We ran PBE on NbW2SiGe5 [Cm] and found that its DOS within ~0.2 eV of E_F is 0.306 states/eV per atom.

When a substitutional Ge impurity at the Al site in CoAgAl2 [P4/mmm] (under -2.4% of biaxial strain in the (001) plane (on the ordered crystal's own axes), 25% Ge) is calculated with PBEsol, the DOS within ~0.4 eV of E_F is 0.471 states/eV per atom, the near-E_F spin polarization is -1.41 %, the total spin moment m_s of the cell is 1.102 Bohr magnetons and the maximum spin magnetic moment on a single atom is 0.529 Bohr magnetons.

We ran PBE on ZrGeSi4N8 [Pm] and found that its highest Γ-point phonon frequency of the simulation cell is 1058 1/cm.

When cesium hexachlorogermanate (111) [Fm-3m] (17.1 Å film) is calculated with HSE06@PBE, the valence band maximum below the vacuum level is 7.50 eV.

We ran r2SCAN+rVV10 on Hf2CS [R-3m] (remark: doubtful) and found that its DOS within ~0.4 eV of E_F is 0.264 states/eV per atom.

We ran Stillinger-Weber (force field) on Cd4SeS2Te [Pm] and found that its speed of sound (shear waves, polycrystal) is 2.399 km s⁻¹ and its Debye temperature Θ_D from the average sound velocity is 262.5 K.

When a substitutional Mn impurity at the Cr site in rhombohedral chromium trichloride [R-3] (1 in 8) is calculated with LDA, the total spin moment m_s of the cell is 1 Bohr magnetons and the maximum spin magnetic moment on a single atom is 3.433 Bohr magnetons.

We ran r2SCAN on Ag4BrCl3 [P-43m] and found that its hole effective mass (harmonic mean over directions) is 0.849 m₀, its highest Γ-point phonon frequency of the simulation cell is 193.8 1/cm and its energy of mixing ΔE_mix (reference states: AgBr and AgCl, both in space group F-43m) is 0.770 meV per atom.

When InFeO3 [P63/mmc] is calculated with rSCAN, the DOS within ~0.4 eV of E_F is 0.228 states/eV per atom, the near-E_F spin polarization is 26.90 % and the maximum spin magnetic moment on a single atom is 4.008 Bohr magnetons.

When the (11-20) surface of PbSb2O6 [P-31m] (10.8 Å film) is calculated with r2SCAN, the valence band maximum below the vacuum level is 7.54 eV.

When a substitutional Cu impurity at the Cd site in ZnCdGeSiO6 [R3] (1 in 4) is calculated with r2SCAN, the calculated max. energy gap near E_F is 2.192 eV and the calculated ε(lowest unoccupied) − ε(highest occupied) is 0.000 eV.

When TaNbN2 (100) [Imm2] (8.8 Å film) is calculated with PBEsol, the specific surface energy is 3.36 J/m².

When CSi2 [Imm2] is calculated with RPBE, the calculated VBM–CBM gap is 0.00 eV.

We ran PBE on the (100) surface of PtNiGeSi [Pmn21] (3.6 Å film) and found that its work function φ is 4.81 eV.

We ran PBEsol on the (111) surface of La3Mg [Pm-3m] (5.8 Å film) and found that its calculated VBM–CBM gap is 0.00 eV.

When the (010) surface of Al2PSb [Cm] (10.4 Å film) is calculated with LDA (remark: doubtful: it includes the strain energy of another functional's geometry), the specific surface energy is 0.81 J/m².

When HfTi2N3 [I4/mmm] is calculated with PBE (remark: without LO-TO splitting), the top zone-centre optical mode is 597 1/cm.

When a substitutional Ge impurity at the Si site (12-fold site) in C49-titanium disilicide (25% Ge) is calculated with PBEsol, the DOS within ~0.4 eV of E_F is 0.295 states/eV per atom.

We ran PBE on the (110) surface of Sc4AlN5 [I4/mmm] (8.9 Å film) and found that its mean nearest-neighbour distance is 2.122 Å, its slab thickness between the outermost nuclei is 6.702 Å and its shortest interatomic distance d_min is 1.995 Å.

We ran PBEsol on L21 MnFe2Si (110) (5.8 Å film) (remark: doubtful: it includes the strain energy of another functional's geometry) and found that its specific surface energy is 2.97 J/m².

We ran r2SCAN on GaAl3PAs3 [Pm] and found that its a-axis length is 6.527 Å, its length of lattice vector b is 3.968 Å, its cell parameter along the c axis is 6.868 Å, its density is 3.794 g/cm^3, its mean nearest-neighbour distance is 2.414 Å and its conventional-cell β is 90.02 degrees.

When phenacite-type germanium(IV) nitride is calculated with WC, the calculated lowest direct bandgap is 2.139 eV.

When the (100) surface of Pb2SSe [Pmn21] (8.6 Å film) is calculated with PBE, the valence band maximum below the vacuum level is 4.43 eV.

We ran PBE on a substitutional Ge impurity at the B site in In2BPAs2 [I-4m2] (1 in 5) (remark: doubtful: the moment doesn't fit the electron count, so bands are partly filled on this k-mesh) and found that its total spin moment m_s of the cell is 0.555 Bohr magnetons and its maximum spin magnetic moment on a single atom is 0.038 Bohr magnetons.

When the (001) surface of RbBSe3 [P21/c] (11.9 Å film) is calculated with HSE06@PBE, the calculated lowest direct bandgap is 2.549 eV.

We ran LDA on a (11-20) surface slab of InGaAlAs3 (about 8 Å thick (on the ordered crystal's own axes), with Sb for the outermost As) and found that its calculated lowest direct bandgap is 1.281 eV.

We ran PBE0 on ZnCdO2 [P-4m2] (remark: doubtful: it includes the strain energy of another functional's geometry) and found that its energy of mixing ΔE_mix (reference states: CdO and ZnO, both in space group F-43m) is 26.54 meV per atom.

When a 2D sheet of SnZrF6 [P2/c] (2 layers) is calculated with PBE0@PBE, the E_vac − E_CBM is 1.47 eV.

We ran rev-vdW-DF2 on a 2D sheet of BiSb3Se3Te3 [Cm] (2 layers) and found that its valence band maximum below the vacuum level is 5.20 eV.

When a 2D sheet of Bi3Sb5S6Se6 is calculated with r2SCAN+rVV10 (remark: doubtful), the E_vac − E_CBM is 4.63 eV.

We ran PBEsol on a substitutional Al impurity at the Si site in silicon carbide [Imm2] (under -3% of biaxial strain in the (110) plane, 1 in 16) and found that its substitution energy E_sub is 1.96 eV.

We ran PBE on dhcp aluminum (0001) (16.5 Å film) and found that its specific surface energy is 0.82 J/m². Experimentally, Al (Fm-3m) has a mean surface energy of 0.98 J/m².